Simulation summary

| Compound | Method | Computed widest gap near the Fermi level [eV] | Computed gap between filled and empty levels [eV] | measured |
|---|---|---|---|---|
| h-BaTiO3 | HSE06 hybrid DFT | 3.364 | 3.364 | BaTiO3 (P4mm): band gap 3.3 eV (n-type) |